Crystal	Functional	Remark	Result
the gas-phase protolysis PtCl2(CO)2 + (CH3)3CNH2 → Pt((CH3)3CNH)Cl(CO)2 + HCl	ωB97M-V//ωB97X-D3(BJ)	this method missed its lab check on transition metals' reaction enthalpies	heat of reaction ΔH at 298 K 75.8 kJ mol⁻¹; Δ_rG(100 °C, 1 bar) 88.4 kJ mol⁻¹; Δ_rG(200 °C, 1 bar) 92.4 kJ mol⁻¹; Δ_rG(300 °C, 1 bar) 96.3 kJ mol⁻¹; Δ_rG(400 °C, 1 bar) 100.2 kJ mol⁻¹
the gas-phase reaction cyclo[C(CH2CH3)(SiCl3)CHCHCHCH] → EtCp + SiCl3	r2SCAN-D4//PBE0-D3(BJ)	not checked against measurements	ΔH_rxn at 298 K 264.6 kJ mol⁻¹
the gas-phase reaction Mo(MeCp)(CO)2(NO) + H2 → MoH(CO)2(NO) + MeCpH	ωB97M-V//PBE0-D3(BJ)	not checked against measurements	heat of reaction at 298 K (ΔH, negative if exothermic) 306.7 kJ mol⁻¹; reaction Gibbs energy, Δ_rG, at T = 298 K and p = 1 bar 284 kJ mol⁻¹; reaction Gibbs energy, Δ_rG, at T = 500 K and p = 1 bar 268 kJ mol⁻¹; reaction Gibbs energy, Δ_rG, at T = 700 K and p = 1 bar 253 kJ mol⁻¹
gas-phase reaction Nb(NtBu)(NEt2)3 → Nb(NtBu)H(NEt2)2 + EtN=CHMe	ωB97M-V//PBE0-D3(BJ)	not checked against measurements	heat of reaction at 298 K (ΔH, negative if exothermic) 157.9 kJ mol⁻¹; reaction Gibbs energy, Δ_rG, at T = 298 K and p = 1 bar 99 kJ mol⁻¹; reaction Gibbs energy, Δ_rG, at T = 500 K and p = 1 bar 56 kJ mol⁻¹; reaction Gibbs energy, Δ_rG, at T = 700 K and p = 1 bar 13 kJ mol⁻¹
gas-phase reaction CH2CHNH2 → CH2CNH + H2	r2SCAN-D4//PBE0-D3(BJ)	not checked against measurements	ΔH_rxn at 298 K 125.1 kJ mol⁻¹
gas-phase reaction IrCl(CO)3 → Ir(CO)3 + Cl	optB88-vdW//PBE0-D3(BJ)	not checked against measurements	ΔH_rxn at 298 K 370.8 kJ mol⁻¹
protolysis reaction MoCl₅(g) + CH₃CH(CH₃)OH(g) → Mo(CH₃CH(CH₃)O)Cl₄(g) + HCl(g)	ωB97M-V//ωB97X-D3(BJ)	this method missed its lab check on transition metals' reaction enthalpies	heat of reaction ΔH at 298 K -62.3 kJ mol⁻¹; Δ_rG(100 °C, 1 bar) -50.9 kJ mol⁻¹; Δ_rG(200 °C, 1 bar) -47.1 kJ mol⁻¹; Δ_rG(300 °C, 1 bar) -43.3 kJ mol⁻¹; Δ_rG(400 °C, 1 bar) -39.4 kJ mol⁻¹
gas-phase reaction Al(OMe)3 + HF → AlF(OMe)2 + MeOH	ωB97M-V//PBE0-D3(BJ)	not checked against measurements	heat of reaction at 298 K (ΔH, negative if exothermic) -46.6 kJ mol⁻¹; reaction Gibbs energy, Δ_rG, at T = 298 K and p = 1 bar -55 kJ mol⁻¹; reaction Gibbs energy, Δ_rG, at T = 500 K and p = 1 bar -62 kJ mol⁻¹; reaction Gibbs energy, Δ_rG, at T = 700 K and p = 1 bar -69 kJ mol⁻¹
gas-phase reaction cyclo[CH(SiCl3)CHCHCHCH] → cyclo[C(SiCl2)CHCHCHCH] + HCl	r2SCAN+rVV10//PBE0-D3(BJ)	not checked against measurements	ΔH_rxn at 298 K 289.7 kJ mol⁻¹
gas-phase ligand-exchange reaction Al(CH₃)₂Cl + SiH₃N(CH₃)₂ → Al(N(CH₃)₂)(CH₃)Cl + SiH₃CH₃	PW6B95-D3(BJ)//ωB97X-D3(BJ)	not checked against measurements	heat of reaction ΔH at 298 K -43.8 kJ mol⁻¹
gas-phase silylation reaction In(CH₃)₃ + SiH₄ → In(SiH₃)(CH₃)₂ + CH₄	r2SCAN-D4//ωB97X-D3(BJ)	not checked against measurements	heat of reaction ΔH at 298 K -54.0 kJ mol⁻¹
protonolysis reaction GeCl₄(g) + CH₃OH(g) → GeCl₃OCH₃(g) + HCl(g)	PW6B95-D3(BJ)//ωB97X-D3(BJ)	-	heat of reaction ΔH at 298 K 19.3 kJ mol⁻¹
the gas-phase reaction CH2C(OH)CHCO → CH2C(O)CHCO + H	r2SCAN+rVV10//PBE0-D3(BJ)	not checked against measurements	ΔH_rxn at 298 K 315.5 kJ mol⁻¹
gas-phase reaction P(NEtMe)3 + NH3 → P(NH2)(NEtMe)2 + HNEtMe	PBE0-D3(BJ)	not checked against measurements	heat of reaction at 298 K (ΔH, negative if exothermic) 6.4 kJ mol⁻¹; reaction entropy at a temperature of 298 K and a pressure of 1 bar 34 J/(mol K)
the gas-phase reaction Nb(NMe2)5 + H2 → NbH(NMe2)4 + HNMe2	PBE0-D3(BJ)	not checked against measurements	heat of reaction at 298 K (ΔH, negative if exothermic) 43.9 kJ mol⁻¹; reaction entropy at a temperature of 298 K and a pressure of 1 bar 89 J/(mol K)
the gas-phase protolysis Al(CH3)2Cl + HN(CH3)2 → Al(N(CH3)2)(CH3)2 + HCl	ωB97M-V//ωB97X-D3(BJ)	-	heat of reaction ΔH at 298 K 73.6 kJ mol⁻¹; Δ_rG(100 °C, 1 bar) 86.3 kJ mol⁻¹; Δ_rG(200 °C, 1 bar) 89.6 kJ mol⁻¹; Δ_rG(300 °C, 1 bar) 92.7 kJ mol⁻¹; Δ_rG(400 °C, 1 bar) 95.7 kJ mol⁻¹